When the etch step CH3F(g) → CH3 (on 1 O) + F (on 1 Al), with the surface's O-Al and O-Al formed, and O-Al parted (CH3F breaking its C-F bond) on clean amorphous Al2O3 surface (1.11 nm² cell) is calculated with transition-state theory on r²SCAN+rVV10 (remark: not checked against measurements; one patch of a glass that a learned potential made), the log10 reaction rate (s⁻¹ per free site, from gas, 1 Torr, 250 °C) is -0.4, the log10 reaction rate (s⁻¹ per free site, from gas, 1 Torr, 600 °C) is 0.8, the log10 k (k in s⁻¹, reaction from the adsorbed state, 25 °C) is -6.7, the log10 k (k in s⁻¹, reaction from the adsorbed state, 250 °C) is 1.5 and the log10 k (k in s⁻¹, reaction from the adsorbed state, 600 °C) is 5.9. When Pt on a lattice site (Pt_C) in diamond (C) (charge +1, spin 1/2, about C3v symmetry) is calculated with DD-PBE0 on HSE06 geometries, the total carbon spin population is 0.77 electrons and the total platinum spin population is 0.23 electrons. We ran LAK on r²SCAN geometries on an O atom (neighbours Ga at 1.83 Å (which has 3 O), Zn at 1.90 Å (3 O), Zn at 1.92 Å (4 O); 2.26 Å from the defect) at an O vacancy holding one H (charge 0; as H on metal; the missing O was bonded to 2 Ga and 1 Zn; nearest metals Ga at 1.7 Å, Ga at 1.9 Å, Zn at 2.0 Å, Zn at 3.1 Å and Ga at 3.3 Å) in amorphous ternary oxide containing gallium and zinc in a mole ratio of 2 to 1 (remark: a learned potential made the glass; it may ionize in a larger cell; this form is never the stable one in HSE06) and found that its integrated s spin density within the atom's PAW sphere is 0.004 electrons and its p spin population ρp inside the atom's PAW sphere is 0.043 electrons. When a Co substitutional on La (Co_La) in hexagonal La2O3 (charge -1, spin 3/2, about C3v symmetry, nucleus: La with 7 O at 2.33 to 2.81 Å, 3.3 Å from the atom with the most spin, mean of 3 alike) is calculated with HSE06, the atomic spin population (Voronoi partitioning) is 0.000 electrons. When an O atom (bonded to 3 Ga; 2.39 Å from the defect) at interstitial H (charge -1; as H on metal; nearest metals Ga at 1.6 Å, Ga at 2.2 Å, Ga at 2.6 Å, In at 2.8 Å and Ga at 3.1 Å) in amorphous ternary oxide containing indium and gallium in a mole ratio of 1 to 2 is calculated with r²SCAN (remark: such values missed their lab check; a learned potential made the glass; usually not the lowest form at this charge), the ¹⁷O quadrupolar coupling constant C_Q is 4.86 MHz and the asymmetry ηQ of the quadrupole coupling tensor is 0.84. When the dissociation of adsorbed Ni(CH2CHCH2)2 into adsorbed Ni(CH2CHCH2)(CH2CHCH) and H on Al/Ni-terminated NiAl(110) with 12.8 preadsorbed Al atoms per nm² (0.94 nm² cell) is calculated with r²SCAN+rVV10//rev-vdW-DF2 (remark: the same calculation in rev-vdW-DF2 missed its lab check on clean surfaces' barriers; the surface itself rearranges; it binds differently on the clean surface), the change in apparent activation energy relative to the clean surface, both measured from the gas phase is -0.56 eV. When the gas-phase oxidative addition RhCl(CO)2 + H2S → RhH(SH)Cl(CO)2 is calculated with r²SCAN-D4//ωB97X-D3(BJ) (remark: the same calculation in ωB97M-V missed its lab check on activation energies), the activation enthalpy at 298 K relative to the separated reactants on the singlet surface is -52.8 kJ/mol. When gaseous InMe2(CH2Ph) (name: (benzyl)dimethylindium) is calculated with binary-encounter-Bethe (BEB) theory on G0W0 levels//ωB97X-D3(BJ) (remark: not checked against measurements), the Maxwellian-averaged ionization rate coefficient at an electron temperature of 2 eV is 1.2e-15 m³/s, the Maxwellian-averaged ionization rate coefficient at an electron temperature of 3 eV is 7.9e-15 m³/s, the Maxwellian-averaged ionization rate coefficient at an electron temperature of 5 eV is 4.5e-14 m³/s and the Maxwellian-averaged ionization rate coefficient at an electron temperature of 10 eV is 2.1e-13 m³/s. We ran RPBE//rev-vdW-DF2 on SiH3Cl at Ni-terminated Ni2Si(100) (δ phase, b < a < c axis convention) precovered by 2.9 PF3 per nm² (1.05 nm² cell) (remark: the same calculation in rev-vdW-DF2 missed its lab check on clean surfaces; an adsorbed state may be short-lived; it may split as it lands) and found that its ΔE_ads (negative for stable adsorption) is -0.85 eV and its adsorption energy difference from the bare surface (positive if weaker) is 0.22 eV. When the gas-phase protolysis MoCl3F3 + HCl → MoCl4F2 + HF is calculated with transition-state theory with Eckart tunneling on ωB97M-V//ωB97X-D3(BJ) (remark: this method missed its lab check on rates), the log10 k at 100 °C (high-pressure limit, k in cm³ molecule⁻¹ s⁻¹) is -24.9, the log10 k at 200 °C (high-pressure limit, k in cm³ molecule⁻¹ s⁻¹) is -22.6, the log10 k at 300 °C (high-pressure limit, k in cm³ molecule⁻¹ s⁻¹) is -21.0 and the log10 k at 400 °C (high-pressure limit, k in cm³ molecule⁻¹ s⁻¹) is -19.8. We ran r²SCAN on the Si–Y complex (Si_Ge–Y_Ge) in quartz-type GeO2 (charge -1, atom: Si with 4 O at 1.58 to 1.65 Å, part of the defect) and found that its QTAIM atomic charge of Si in the ground state is 3.22 e. When Cl⁻ attack on a MoO2(OH)-OMoO2OH cluster representing MoO3 with Mo–O bond rupture in aqueous medium (3 further explicit waters, etchant at 1 mol/L, a path on which the metal first binds the new group) is calculated with LC-ωPBE-D3(BJ)/SMD//B3LYP-D4 (remark: this method missed its lab check; the vibrations don't confirm a saddle; the metal has fewer neighbors than in many solids, so may react far more easily than its film; the metal may hold too few waters; ωB97M-V's barriers on metals are below measured ones; forms with a further bridge, which can be much lower, were left out), the activation free energy at 25 °C (largest rise from the reactants or any earlier minimum) is 40.1 kJ/mol and the log10 of the reaction rate per bond in 1/s from the Eyring equation at 25 °C with 1 M etchant is 5.8. When tetragonal (P42/nmc) Hf0.5Zr0.5O2 with Ag on 6.25% of the cation sites and compensating vacancies on 4.69% of the O sites (stress-free, one quasi-random Hf15Zr15Ag2O61 cell) is calculated with LDA (remark: not checked against measurements; the tetragonal cell is distorted, and is tetragonal only on average), the one third of the trace of the optical dielectric tensor is 5.31. We ran r²SCAN on In impurity in IrO2 (#136) (rich limits set by the pure elements or spontaneous vacancies, ignoring other compounds) (remark: this method missed its lab check) and found that its activation energy for Ir-vacancy-mediated diffusion at equilibrium under Ir-rich conditions, referenced to the most stable site is 8.68 eV and its Q (V_Ir mechanism, equilibrium, O-rich, from the most stable site) is 5.83 eV. We ran r²SCAN on HSE06 geometries on the F–Ti complex (F_O–Ti_Hf) in HfSiO4 (#141) (charge 0, spin 1/2, about Cs symmetry, nucleus: Ti with 7 O at 2.01 to 2.33 Å, part of the defect and with the most spin) (remark: transition-metal guests' couplings missed their lab check; the orbital term is left out, and may be large; in a test radical the isotropic part was over 25% off the all-electron value) and found that its dipolar hyperfine constant T for ⁴⁷Ti (A∥ = a_iso + 2T) is 15.8 MHz. We ran RPBE on rescaled rev-vdW-DF2 geometries on atomic C on the N-terminated ε-TaN(10-11) surface (1.2 C atoms/nm², most stable site) (remark: the same calculation in rev-vdW-DF2 missed its lab check on pure metals) and found that its chemisorption energy of C for μ_C = E(CH4) − 2 E(H2) (gas-phase references, negative if exothermic) is 2.12 eV. When Rh(CH2CHCH2)(CO)2 adsorbed on a MnP-type RhSi(011) slab (axes b < a < c), Si-terminated and precovered with 12.6 Si per nm² (1.58 nm² cell) is calculated with RPBE//rev-vdW-DF2 (remark: the same calculation in rev-vdW-DF2 missed its lab check on clean surfaces; an adsorbed state may be short-lived; the search may have missed a lower arrangement of the layer), the ΔE_ads (negative for stable adsorption) is -0.61 eV and the adsorption energy difference from the bare surface (positive if weaker) is 0.43 eV. When the reaction O-H* + BCl3 + pyridine → O-BCl2* + pyridine·HCl (first ligand exchange) on (101)-oriented alpha-cristobalite SiO2 with a silanol number of 4.9 OH/nm2 (all single silanols) (1.63 nm² cell) is calculated with r²SCAN+rVV10, the reaction-induced change in the cell's outward surface dipole, with any gaseous byproduct removed, relative to the surface before the step is 0.05 e Å. We ran r²SCAN+rVV10 on a ferroelectric Pca2_1 HfO2(111) film sandwiched between Ru(0001) electrodes under short-circuit conditions (6 cation planes thick, hcp Ru strained to fit the film, abrupt single-domain model, polarization counted from cubic fluorite, with 1/2 O added and 1/2 H added for each outermost cation at its top interface, polarized away from the top interface, at the interface that the polarization points away from) (remark: not checked against measurements) and found that its areal density of H(film)–Ru(electrode) contacts is 6.7 per nm², its shortest contact distance between film H and electrode Ru atoms is 1.81 Å, its avg. contact length, film H to electrode Ru is 1.86 Å, its areal density of O(film)–Ru(electrode) contacts is 15.6 per nm², its shortest contact distance between film O and electrode Ru atoms is 2.00 Å and its avg. contact length, film O to electrode Ru is 2.13 Å. We ran rev-vdW-DF2//r²SCAN+rVV10 on the etch step (*N)2(*NH)SiF + HF(g) + NH3(g) → (*N)(*NH)SiF2 + *NH + NH3(g) (HF breaking the Si-N back bond (to *N), with NH3 as the proton's relay) on β-Si3N4(0001) with 6.0 NH2 and 6.0 NH per nm² (1.50 nm² cell) (remark: not checked against measurements; a better way to the gas may need less) and found that its reaction energy of the product desorption step is 0.21 eV. When Y on Hf's site next to Y on Hf's site in HfO2 (Pca21) (charge -1, spin 1/2, about C1 symmetry, nucleus: Hf with 7 O at 2.05 to 2.21 Å, 2.12 Å from the atom with the most spin) is calculated with DD-PBE0 on HSE06 geometries (remark: this charge is never the stable one; the electron may be partly the host's own), the atomic spin population (Voronoi partitioning) is -0.011 electrons. When a free-standing 0.62 nm thick (010) film of TiSi2 (Fddd) (with a the shortest axis and c the longest, 9 atomic layers, both faces Si-terminated and cut 0.72 Å above the next Ti layer, with 4.9 N atoms/nm² adsorbed in an ordered layer on the top face) is calculated with RPBE on rescaled r²SCAN geometries (remark: this method missed its lab check on elements' work functions; partly reconstructed from the ideal cut), the mean work function φ (upper and lower surfaces) is 4.92 eV. When the Zr–N complex (Zr_Al–N_i) in wurtzite AlN (#186) (charge -2, atom: Zr with 6 N at 2.09 to 2.94 Å, part of the defect) is calculated with r²SCAN, the QTAIM atomic charge of Zr in the ground state is 2.21 e. When a C atom (in C6H18N3Si; bonded to 3 H and N; C-N 1.48 Å; one of 5 alike) of reacted SiH(NMe2)3 (split into C6H18N3Si (on Pt) and H (on Pt)) on bare (111)-oriented platinum surface (coverage 0.94 per nm²) is calculated with RPBE ΔSCF on r²SCAN+rVV10 geometries (remark: its lab check passed, but had no case like this; other products may be lower), the C 1s core-level binding energy (CLBE, Fermi-level reference, aligned to one measured peak) is 285.37 eV.